Formula, Symmetry, Case, Functional, Remark, Result
non-crystalline In–Ga–Zn oxide with [In]:[Ga]:[Zn] = 3:2:1, -, "In atom (bonded to 6 O; 3.65 Å from the defect) at an O vacancy holding one H (charge +1; as H on metal; the missing O was bonded to 1 In, 1 Ga and 1 Zn; nearest metals Ga at 1.7 Å, In at 2.0 Å, Zn at 3.2 Å, Ga at 3.2 Å and In at 3.7 Å)", r2SCAN meta-GGA, "not checked against measurements; a learned potential made the glass; includes a lasting rearrangement of the glass; without the cell's charged background, about 0.2 eV higher per unit of positive charge; with the core hole its sign may differ", initial-state In 1s binding-energy shift (relative to its element's mean in the defect-free film) 0.04 eV; initial-state In 1s binding-energy shift (relative to the same atom without the defect) -0.04 eV
antiparallel bilayer of H-WTe2 on HfS2 midway between AbC AcA and AbC BaB stacking, -, "sites lettered from the bottom, anions in capitals, strained to a common lattice", optB86b-vdW, "not checked against measurements; rough, as the gap is nearly or fully closed; sensitive to the choice of valence shells", energy relative to AbC AcA stacking 29.78 meV per unit cell; interlayer spacing between the facing atomic planes 3.330 Å
wurtzite GaN, P63mc, "Ca on Ga's site next to Fe on Ga's site, in its lowest form at each charge", r2SCAN meta-GGA, not checked against measurements, lowest principal value of the elastic dipole (positive if it expands the crystal) (charge 0) 9.1 eV; middle principal value of the elastic dipole (positive if it expands the crystal) (charge 0) 13.5 eV; highest principal value of the elastic dipole (positive if it expands the crystal) (charge 0) 14.7 eV
the gas-phase ligand exchange Co(acac)2 + Si2H6 → CoH(acac) + CH3C(O)CHC(CH3)OSiH2SiH3, -, acac: acetylacetonate, ωB97X-D3(BJ), -, Co-O distance (reacting bond in the first reactant) 1.95 Å; Co-O Mayer bond order (reacting bond in the first reactant) 0.97; Hirshfeld charge on the Co in the first reactant 0.43 e; Si-H distance (reacting bond in the second reactant) 1.49 Å; Si-H Mayer bond order (reacting bond in the second reactant) 0.95; Hirshfeld charge on the Si at the reaction site in the second reactant 0.2 e
cubic diamond (carbon), -, "substitutional rhodium (Rh_{C}), charge 0, spin 1/2, about C3v symmetry, nucleus: Rh with 12 C at 1.83 to 2.57 Å, part of the defect, 1.83 Å from the atom with the most spin", HSE06 hybrid DFT, -, net spin on the atom (in its Voronoi cell) 0.288 electrons; net s spin on the atom (in its PAW sphere) 0.002 electrons; net p spin on the atom (in its PAW sphere) 0.095 electrons; net d spin on the atom (in its PAW sphere) 0.186 electrons
"H-saturated Si(100)-2×1 (two H per dimer, one on each Si)", -, "band of the C-N stretch of N bonded to C and Mo (mixed with the rock of CH3 bonded to C; skeletal bend at C bonded to three C and N; the 2nd highest in wavenumber of 3 such; one mode per cell) at the reacting site after the step Si-H* + Mo(NtBu)2(NMe2)2 → Si-Mo(NtBu)2(NMe2)* + HNMe2, 1.2 nm² cell", DFT (PBEsol), the product may have lower forms, mean length of the stretching bonds 1.444 Å
non-crystalline In–Ga–Zn oxide with [In]:[Ga]:[Zn] = 2:1:2, -, "O atom (bonded to 3 In and 1 Zn; 3.00 Å from the defect) at interstitial H (charge +1; as a hydroxyl; nearest metals Zn at 2.5 Å, In at 2.6 Å, In at 2.7 Å, Zn at 2.9 Å and In at 3.1 Å)", HSE06 on r2SCAN geometries, "such values missed their lab check; a learned potential made the glass; the sign means little, as η is near 1", quadrupole coupling C_Q of ¹⁷O -3.36 MHz
F-43m AlP host with carbon incorporated at 3.12% of the phosphorus lattice positions (7.6×10²⁰ cm⁻³), -, "periodic array of neutral dopants, at the undoped r2SCAN lattice, no spin-orbit coupling", LAK on r2SCAN geometries, the same calculation in HSE06 missed its lab check, calculated change in the band gap (undoped host with as many holes in jellium) 0.025 eV; optical effective mass (undoped host with as many holes in jellium) 0.674 m_e; unscreened plasma energy (undoped host with as many holes in jellium) 1.25 eV